Crystal & Symmetry & Case & Method & Remark & Result \\
\hline
Ru2CuAl3 & - & (010)-oriented film, parent-cubic {110} orientation, thickness of about 12 Å, with replacement of the outermost ruthenium by iridium & BLYP & - & DOS near EF (about ±0.2 eV) 0.356 states/eV per atom \\
V2Ru & P-3m1 & - & optB86b-vdW & - & DOS near EF (about ±0.2 eV) 0.766 states/eV per atom; avg. Fermi velocity vF 4.203 10⁵ m/s \\
Mg6Pd5Sn(001) & Immm & 13.3 Å thick film & HSE06 & doubtful & DOS near EF (about ±0.2 eV) 0.300 states/eV per atom \\
Al & - & (0001)-oriented film, ~14 Å thick & r²SCAN & doubtful & DOS near EF (about ±0.2 eV) 0.400 states/eV per atom \\